Calculations on a shorted capacitor of tetragonal (P4mm) BaTiO3 (001) between Co-ended CoAl(001) electrodes (16 cation planes thick, ending in TiO2 below and BaO above, CsCl-type CoAl strained to fit the film, abrupt single-domain model, polarized toward the top interface) with PBEsol on r2SCAN+rVV10 geometries (remark: the same calculation in HSE06 missed its lab check; carriers spilled into the film in r2SCAN+rVV10, so barriers and fields reflect a pinned band edge, not the interface) yield an electron Schottky barrier height with polarization pointing away from the interface of 0.39 eV, a conduction-band offset from the electrode Fermi level (P toward the interface) of -0.20 eV, a Schottky barrier for holes ΦBp (P away from the contact) of 1.42 eV and a hole Schottky barrier height with polarization pointing toward the interface of 2.01 eV.

With HSE06 band edges on the r2SCAN+rVV10 line-up, we obtain for a shorted capacitor of wurtzite Ga0.67Sc0.33N (0001) between N-ended WN(0001) electrodes (8 cation planes thick, ordered alloy with zigzag chains of the rarer cation, NiAs-type WN strained to fit the film, abrupt single-domain model) (remark: this method missed its lab check; an electrode reconstructed) an electron Schottky barrier height with polarization pointing away from the interface of 3.30 eV, a conduction-band offset from the electrode Fermi level (P toward the interface) of 2.83 eV, a Schottky barrier for holes ΦBp (P away from the contact) of 0.98 eV and a hole Schottky barrier height with polarization pointing toward the interface of 1.45 eV.

Calculations on a short-circuited Pd(111)/Hf0.5Zr0.5O2(001)/Pd(111) capacitor with a polar Pca2_1 film (8 cation planes thick, ordered alloy, fcc Pd strained to fit the film, abrupt single-domain model, polarization counted from cubic fluorite) with r2SCAN+rVV10 (remark: the same calculation in HSE06 missed its lab check; the electrode is strained by up to 5.4%) yield an electron Schottky barrier height with polarization pointing away from the interface of 2.47 eV, a conduction-band offset from the electrode Fermi level (P toward the interface) of 2.80 eV, a Schottky barrier for holes ΦBp (P away from the contact) of 2.14 eV and a hole Schottky barrier height with polarization pointing toward the interface of 1.81 eV.

Calculations on a wurtzite Al0.67Sc0.33N(0001) film sandwiched between two Al(111) electrodes under short-circuit boundary conditions (8 cation planes thick, ordered alloy with zigzag chains of the rarer cation, fcc Al strained to fit the film, abrupt single-domain model) with TASK on r2SCAN+rVV10 geometries (remark: the same calculation in HSE06 missed its lab check; an electrode reconstructed) yield an electron Schottky barrier height with polarization pointing away from the interface of 1.29 eV, a conduction-band offset from the electrode Fermi level (P toward the interface) of 1.49 eV, a Schottky barrier for holes ΦBp (P away from the contact) of 2.71 eV and a hole Schottky barrier height with polarization pointing toward the interface of 2.51 eV.

Calculations on a (001)-oriented ferroelectric BaTiO3 film (P4mm) sandwiched between short-circuited rhodium-terminated RhAl(001) electrodes (16 cation planes thick, ending in TiO2 below and BaO above, CsCl-type RhAl strained to fit the film, abrupt single-domain model, polarized toward the top interface) with PBEsol on r2SCAN+rVV10 geometries (remark: the same calculation in HSE06 missed its lab check; the electrode is strained by up to 5.7%; a band edge may be pinned at the Fermi level) yield an electron Schottky barrier height with polarization pointing away from the interface of 0.22 eV, a conduction-band offset from the electrode Fermi level (P toward the interface) of 0.40 eV, a Schottky barrier for holes ΦBp (P away from the contact) of 1.60 eV and a hole Schottky barrier height with polarization pointing toward the interface of 1.43 eV.

Calculations on a wurtzite Al0.67Sc0.33N(0001) film sandwiched between two Pt(111) electrodes under short-circuit boundary conditions (8 cation planes thick, ordered alloy with zigzag chains of the rarer cation, fcc Pt strained to fit the film, abrupt single-domain model, with 1/3 N removed for each outermost cation at its top interface, polarized away from the top interface) with PBEsol with a finer k-mesh on r2SCAN+rVV10 geometries (remark: the same calculation in HSE06 missed its lab check) yield an electron Schottky barrier height with polarization pointing away from the interface of 1.34 eV, a conduction-band offset from the electrode Fermi level (P toward the interface) of 1.87 eV, a Schottky barrier for holes ΦBp (P away from the contact) of 1.53 eV and a hole Schottky barrier height with polarization pointing toward the interface of 1.00 eV.

Calculations on a shorted capacitor of polar (Pca21) ZrO2 (111) between Al(111) electrodes (6 cation planes thick, fcc Al strained to fit the film, abrupt single-domain model, polarization counted from cubic fluorite) with RPBE on r2SCAN+rVV10 geometries (remark: the same calculation in HSE06 missed its lab check) yield an electron Schottky barrier height with polarization pointing away from the interface of 0.74 eV, a conduction-band offset from the electrode Fermi level (P toward the interface) of 0.85 eV, a Schottky barrier for holes ΦBp (P away from the contact) of 3.20 eV and a hole Schottky barrier height with polarization pointing toward the interface of 3.09 eV.

Calculations on ferroelectric t-PbTiO3(001) (P4mm) between (001)-oriented platinum plates with no voltage across them (17 cation planes thick, ending in PbO, fcc Pt strained to fit the film, abrupt single-domain model) with RPBE on r2SCAN+rVV10 geometries (remark: the same calculation in HSE06 missed its lab check) yield an electron Schottky barrier height with polarization pointing away from the interface of 1.14 eV, a conduction-band offset from the electrode Fermi level (P toward the interface) of 0.74 eV, a Schottky barrier for holes ΦBp (P away from the contact) of 0.64 eV and a hole Schottky barrier height with polarization pointing toward the interface of 1.04 eV.

Calculations on a wurtzite Al0.67Sc0.33N(0001) film sandwiched between two Cu(111) electrodes under short-circuit boundary conditions (8 cation planes thick, ordered alloy with zigzag chains of the rarer cation, fcc Cu strained to fit the film, abrupt single-domain model) with HSE06 band edges on the r2SCAN+rVV10 line-up (remark: this method missed its lab check) yield an electron Schottky barrier height with polarization pointing away from the interface of 2.01 eV, a conduction-band offset from the electrode Fermi level (P toward the interface) of 1.73 eV, a Schottky barrier for holes ΦBp (P away from the contact) of 2.14 eV and a hole Schottky barrier height with polarization pointing toward the interface of 2.43 eV.

With HSE06 band edges on the r2SCAN+rVV10 line-up, we obtain for a short-circuited Mo(110)/ZrO2(001)/Mo(110) capacitor with a polar Pca2_1 film (6 cation planes thick, bcc Mo strained to fit the film, abrupt single-domain model, polarization counted from cubic fluorite) (remark: this method missed its lab check; the film is so thin that its interfaces distort its middle) an electron Schottky barrier height with polarization pointing away from the interface of 1.82 eV, a conduction-band offset from the electrode Fermi level (P toward the interface) of 1.71 eV, a Schottky barrier for holes ΦBp (P away from the contact) of 3.77 eV and a hole Schottky barrier height with polarization pointing toward the interface of 3.87 eV.

Calculations on tetragonal (P4mm) PbTiO3(001) sandwiched between SrO-terminated SrRuO3(001) electrodes under short-circuit conditions (9 cation planes thick, ending in TiO2, cubic perovskite SrRuO3 strained to fit the film, abrupt single-domain model, polarity named as it started) with r2SCAN+rVV10 (remark: the same calculation in HSE06 missed its lab check; the film is so thin that its interfaces distort its middle; the film lost most of its polarization as it relaxed; sensitive to spin) yield an electron Schottky barrier height with polarization pointing away from the interface of 0.77 eV, a conduction-band offset from the electrode Fermi level (P toward the interface) of 0.74 eV, a Schottky barrier for holes ΦBp (P away from the contact) of 1.05 eV and a hole Schottky barrier height with polarization pointing toward the interface of 1.08 eV.

Calculations on a shorted capacitor of polar (Pca21) Hf0.5Zr0.5O2 (111) between Ru(0001) electrodes (6 cation planes thick, ordered alloy, hcp Ru strained to fit the film, abrupt single-domain model, polarization counted from cubic fluorite, with W in place of all the outermost cations and 1 O added for each outermost cation at its top interface, polarized toward the top interface) with TASK on r2SCAN+rVV10 geometries (remark: the same calculation in HSE06 missed its lab check; the film became distorted at an interface) yield an electron Schottky barrier height with polarization pointing away from the interface of 2.14 eV, a conduction-band offset from the electrode Fermi level (P toward the interface) of 1.73 eV, a Schottky barrier for holes ΦBp (P away from the contact) of 3.25 eV and a hole Schottky barrier height with polarization pointing toward the interface of 3.66 eV.

Calculations on a shorted capacitor of tetragonal (P4mm) BaTiO3 (001) between Ir-ended IrAl(001) electrodes (16 cation planes thick, ending in TiO2 below and BaO above, CsCl-type IrAl strained to fit the film, abrupt single-domain model, polarized away from the top interface) with PBEsol with a finer k-mesh on r2SCAN+rVV10 geometries (remark: the same calculation in HSE06 missed its lab check; the electrode is strained by up to 6.2%; carriers spilled into the film in r2SCAN+rVV10, so barriers and fields reflect a pinned band edge, not the interface) yield an electron Schottky barrier height with polarization pointing away from the interface of -0.17 eV, a conduction-band offset from the electrode Fermi level (P toward the interface) of -0.09 eV, a Schottky barrier for holes ΦBp (P away from the contact) of 1.99 eV and a hole Schottky barrier height with polarization pointing toward the interface of 1.91 eV.

Calculations on a short-circuited ZrB2(0001)/Hf0.5Zr0.5O2(001)/ZrB2(0001) capacitor with a polar Pca2_1 film and B-terminated electrodes (8 cation planes thick, ordered alloy, AlB2-type ZrB2 strained to fit the film, abrupt single-domain model, polarization counted from cubic fluorite) with r2SCAN+rVV10 (remark: the same calculation in HSE06 missed its lab check) yield an electron Schottky barrier height with polarization pointing away from the interface of 1.97 eV, a conduction-band offset from the electrode Fermi level (P toward the interface) of 2.36 eV, a Schottky barrier for holes ΦBp (P away from the contact) of 2.68 eV and a hole Schottky barrier height with polarization pointing toward the interface of 2.29 eV.

With LDA on r2SCAN+rVV10 geometries, we obtain for a hexagonal wurtzite GaN(0001) slab between the N-terminated (111) surfaces of two HfN electrodes shorted together (8 cation planes thick, rock-salt HfN strained to fit the film, abrupt single-domain model) (remark: the same calculation in HSE06 missed its lab check; an electrode reconstructed; sensitive to the k-mesh; a band edge is near the Fermi level in r2SCAN+rVV10, so carriers may spill into the film; in GaN, electron barriers came out too high and hole barriers too low) an electron Schottky barrier height with polarization pointing away from the interface of 0.10 eV, a conduction-band offset from the electrode Fermi level (P toward the interface) of 0.43 eV, a Schottky barrier for holes ΦBp (P away from the contact) of 1.86 eV and a hole Schottky barrier height with polarization pointing toward the interface of 1.53 eV.

Calculations on a hexagonal wurtzite GaN(0001) slab between the Zr-terminated (111) surfaces of two ZrN electrodes shorted together (8 cation planes thick, rock-salt ZrN strained to fit the film, abrupt single-domain model) with PBEsol on r2SCAN+rVV10 geometries (remark: the same calculation in HSE06 missed its lab check; carriers spilled into the film in r2SCAN+rVV10, so barriers and fields reflect a pinned band edge, not the interface; in GaN, electron barriers came out too high and hole barriers too low) yield an electron Schottky barrier height with polarization pointing away from the interface of -0.94 eV, a conduction-band offset from the electrode Fermi level (P toward the interface) of 0.54 eV, a Schottky barrier for holes ΦBp (P away from the contact) of 2.81 eV and a hole Schottky barrier height with polarization pointing toward the interface of 1.33 eV.

With LDA on r2SCAN+rVV10 geometries, we obtain for ferroelectric t-BaTiO3(001) (P4mm) between (001)-oriented platinum plates with no voltage across them (17 cation planes thick, ending in TiO2, at -1% biaxial strain, fcc Pt strained to fit the film, abrupt single-domain model) (remark: the same calculation in HSE06 missed its lab check; sensitive to the k-mesh; carriers spilled into the film in r2SCAN+rVV10, so barriers and fields reflect a pinned band edge, not the interface) an electron Schottky barrier height with polarization pointing away from the interface of 0.32 eV, a conduction-band offset from the electrode Fermi level (P toward the interface) of -0.32 eV, a Schottky barrier for holes ΦBp (P away from the contact) of 1.46 eV and a hole Schottky barrier height with polarization pointing toward the interface of 2.10 eV.

With PBEsol on r2SCAN+rVV10 geometries, we obtain for a hexagonal wurtzite AlN(0001) slab between the Ti-terminated (111) surfaces of two TiN electrodes shorted together (8 cation planes thick, rock-salt TiN strained to fit the film, abrupt single-domain model) (remark: the same calculation in HSE06 missed its lab check; sensitive to spin) an electron Schottky barrier height with polarization pointing away from the interface of 1.82 eV, a conduction-band offset from the electrode Fermi level (P toward the interface) of 2.09 eV, a Schottky barrier for holes ΦBp (P away from the contact) of 2.42 eV and a hole Schottky barrier height with polarization pointing toward the interface of 2.14 eV.

Calculations on ferroelectric t-PbTiO3(001) (P4mm) between (001)-oriented palladium plates with no voltage across them (16 cation planes thick, ending in TiO2 below and PbO above, fcc Pd strained to fit the film, abrupt single-domain model, polarized away from the top interface) with LDA on r2SCAN+rVV10 geometries (remark: the same calculation in HSE06 missed its lab check; carriers spilled into the film in r2SCAN+rVV10, so barriers and fields reflect a pinned band edge, not the interface) yield an electron Schottky barrier height with polarization pointing away from the interface of 1.18 eV, a conduction-band offset from the electrode Fermi level (P toward the interface) of -0.15 eV, a Schottky barrier for holes ΦBp (P away from the contact) of 0.36 eV and a hole Schottky barrier height with polarization pointing toward the interface of 1.68 eV.

Calculations on a short-circuited W(110)/Hf0.5Zr0.5O2(001)/W(110) capacitor with a polar Pca2_1 film (8 cation planes thick, ordered alloy, bcc W strained to fit the film, abrupt single-domain model, polarization counted from cubic fluorite, with 1/6 O added for each outermost cation at its top interface, polarized away from the top interface) with LDA on r2SCAN+rVV10 geometries (remark: the same calculation in HSE06 missed its lab check) yield an electron Schottky barrier height with polarization pointing away from the interface of 1.31 eV, a conduction-band offset from the electrode Fermi level (P toward the interface) of 1.55 eV, a Schottky barrier for holes ΦBp (P away from the contact) of 2.69 eV and a hole Schottky barrier height with polarization pointing toward the interface of 2.44 eV.

With RPBE on r2SCAN+rVV10 geometries, we obtain for a shorted capacitor of polar (Pca21) ZrO2 (001) between WSi2(110) electrodes (8 cation planes thick, tetragonal WSi2 strained to fit the film, abrupt single-domain model, polarization counted from cubic fluorite) (remark: the same calculation in HSE06 missed its lab check; the electrode is strained by up to 7.2%) an electron Schottky barrier height with polarization pointing away from the interface of 1.18 eV, a conduction-band offset from the electrode Fermi level (P toward the interface) of 1.83 eV, a Schottky barrier for holes ΦBp (P away from the contact) of 2.78 eV and a hole Schottky barrier height with polarization pointing toward the interface of 2.14 eV.

With PBEsol on r2SCAN+rVV10 geometries, we obtain for a hexagonal wurtzite Al0.67Sc0.33N(0001) slab between the Al-terminated (001) surfaces of two CoAl electrodes shorted together (8 cation planes thick, ordered alloy with zigzag chains of the rarer cation, CsCl-type CoAl strained to fit the film, abrupt single-domain model) (remark: the same calculation in HSE06 missed its lab check; sensitive to spin) an electron Schottky barrier height with polarization pointing away from the interface of 0.43 eV, a conduction-band offset from the electrode Fermi level (P toward the interface) of 1.23 eV, a Schottky barrier for holes ΦBp (P away from the contact) of 2.47 eV and a hole Schottky barrier height with polarization pointing toward the interface of 1.67 eV.

With PBEsol on r2SCAN+rVV10 geometries, we obtain for a short-circuited TiN(110)/Hf0.5Zr0.5O2(001)/TiN(110) capacitor with a ferroelectric Pca2_1 film (8 cation planes thick, ordered alloy, rock-salt TiN strained to fit the film, abrupt single-domain model, polarization counted from cubic fluorite) (remark: the same calculation in HSE06 missed its lab check) an electron Schottky barrier height with polarization pointing away from the interface of 1.66 eV, a conduction-band offset from the electrode Fermi level (P toward the interface) of 0.62 eV, a Schottky barrier for holes ΦBp (P away from the contact) of 2.34 eV and a hole Schottky barrier height with polarization pointing toward the interface of 3.39 eV.

Calculations on a (001)-oriented ferroelectric PbTiO3 film (P4mm) sandwiched between short-circuited cobalt-terminated CoAl(001) electrodes (17 cation planes thick, ending in PbO, CsCl-type CoAl strained to fit the film, abrupt single-domain model) with HSE06 band edges on the r2SCAN+rVV10 line-up (remark: this method missed its lab check; sensitive to spin; carriers spilled into the film in r2SCAN+rVV10, so barriers and fields reflect a pinned band edge, not the interface) yield an electron Schottky barrier height with polarization pointing away from the interface of 1.10 eV, a conduction-band offset from the electrode Fermi level (P toward the interface) of 0.30 eV, a Schottky barrier for holes ΦBp (P away from the contact) of 1.82 eV and a hole Schottky barrier height with polarization pointing toward the interface of 2.62 eV.

Calculations on a shorted capacitor of polar (Pca21) HfO2 (001) between IrAl(110) electrodes (8 cation planes thick, CsCl-type IrAl strained to fit the film, abrupt single-domain model, polarization counted from cubic fluorite) with TASK on r2SCAN+rVV10 geometries (remark: the same calculation in HSE06 missed its lab check; sensitive to the k-mesh) yield an electron Schottky barrier height with polarization pointing away from the interface of 3.10 eV, a conduction-band offset from the electrode Fermi level (P toward the interface) of 3.10 eV, a Schottky barrier for holes ΦBp (P away from the contact) of 2.75 eV and a hole Schottky barrier height with polarization pointing toward the interface of 2.75 eV.

Calculations on tetragonal (P4mm) PbZr0.5Ti0.5O3(001) sandwiched between RuO2-terminated SrRuO3(001) electrodes under short-circuit conditions (17 cation planes thick, ending in PbO, ordered alloy, cubic perovskite SrRuO3 strained to fit the film, abrupt single-domain model) with RPBE on r2SCAN+rVV10 geometries (remark: the same calculation in HSE06 missed its lab check; sensitive to spin) yield an electron Schottky barrier height with polarization pointing away from the interface of 1.64 eV, a conduction-band offset from the electrode Fermi level (P toward the interface) of 0.55 eV, a Schottky barrier for holes ΦBp (P away from the contact) of 0.86 eV and a hole Schottky barrier height with polarization pointing toward the interface of 1.95 eV.

With TASK on r2SCAN+rVV10 geometries, we obtain for a short-circuited RuAl(110)/ZrO2(001)/RuAl(110) capacitor with a ferroelectric Pca2_1 film (8 cation planes thick, CsCl-type RuAl strained to fit the film, abrupt single-domain model, polarization counted from cubic fluorite) (remark: the same calculation in HSE06 missed its lab check) an electron Schottky barrier height with polarization pointing away from the interface of 1.92 eV, a conduction-band offset from the electrode Fermi level (P toward the interface) of 2.12 eV, a Schottky barrier for holes ΦBp (P away from the contact) of 3.20 eV and a hole Schottky barrier height with polarization pointing toward the interface of 3.00 eV.

With TASK on r2SCAN+rVV10 geometries, we obtain for a shorted ZrO2-based FeCAP (Pca21 phase, (111) orientation) with Rh(111) electrodes (6 cation planes thick, fcc Rh strained to fit the film, abrupt single-domain model, polarization counted from cubic fluorite) (remark: the same calculation in HSE06 missed its lab check) an electron Schottky barrier height with polarization pointing away from the interface of 2.26 eV, a conduction-band offset from the electrode Fermi level (P toward the interface) of 2.38 eV, a Schottky barrier for holes ΦBp (P away from the contact) of 2.83 eV and a hole Schottky barrier height with polarization pointing toward the interface of 2.70 eV.

With PBEsol on r2SCAN+rVV10 geometries, we obtain for a (001)-oriented ferroelectric PbTiO3 film (P4mm) sandwiched between short-circuited rhodium-terminated RhAl(001) electrodes (16 cation planes thick, ending in TiO2 below and PbO above, CsCl-type RhAl strained to fit the film, abrupt single-domain model, polarized away from the top interface) (remark: the same calculation in HSE06 missed its lab check; the electrode is strained by up to 7.8%; carriers spilled into the film in r2SCAN+rVV10, so barriers and fields reflect a pinned band edge, not the interface) an electron Schottky barrier height with polarization pointing away from the interface of 0.70 eV, a conduction-band offset from the electrode Fermi level (P toward the interface) of -0.35 eV, a Schottky barrier for holes ΦBp (P away from the contact) of 0.95 eV and a hole Schottky barrier height with polarization pointing toward the interface of 2.00 eV.

Calculations on a wurtzite AlN(0001) film sandwiched between two Al(110) electrodes under short-circuit boundary conditions (8 cation planes thick, fcc Al strained to fit the film, abrupt single-domain model) with HSE06 band edges on the r2SCAN+rVV10 line-up (remark: this method missed its lab check) yield an electron Schottky barrier height with polarization pointing away from the interface of 2.53 eV, a conduction-band offset from the electrode Fermi level (P toward the interface) of 2.57 eV, a Schottky barrier for holes ΦBp (P away from the contact) of 3.14 eV and a hole Schottky barrier height with polarization pointing toward the interface of 3.10 eV.

With r2SCAN+rVV10, we obtain for a hexagonal wurtzite ZnO(0001) slab between the Ta-terminated (111) surfaces of two TaN electrodes shorted together (8 cation planes thick, rock-salt TaN strained to fit the film, single domain) (remark: the same calculation in HSE06 missed its lab check; an interface reacted; sensitive to the k-mesh; carriers spilled into the film in r2SCAN+rVV10, so barriers and fields reflect a pinned band edge, not the interface) an electron Schottky barrier height with polarization pointing away from the interface of -0.15 eV, a conduction-band offset from the electrode Fermi level (P toward the interface) of -0.14 eV, a Schottky barrier for holes ΦBp (P away from the contact) of 1.34 eV and a hole Schottky barrier height with polarization pointing toward the interface of 1.33 eV.

Calculations on a hexagonal wurtzite Al0.67Sc0.33N(0001) slab between the Si-terminated (111) surfaces of two NiSi2 electrodes shorted together (8 cation planes thick, ordered alloy with zigzag chains of the rarer cation, fluorite-type NiSi2 strained to fit the film, abrupt single-domain model) with r2SCAN+rVV10 (remark: the same calculation in HSE06 missed its lab check) yield an electron Schottky barrier height with polarization pointing away from the interface of 1.22 eV, a conduction-band offset from the electrode Fermi level (P toward the interface) of 1.35 eV, a Schottky barrier for holes ΦBp (P away from the contact) of 2.08 eV and a hole Schottky barrier height with polarization pointing toward the interface of 1.95 eV.